Q: What does r2SCAN+rVV10 give for UBa<sub>2</sub>K<sub>3</sub>S<sub>6</sub> (C2/m, No. 12) (at a temperature of 300 K)?
A: The frequency below which heat is carried (50%) is 35 cm-1 and the frequency below which heat is carried (90%) is 173 cm-1.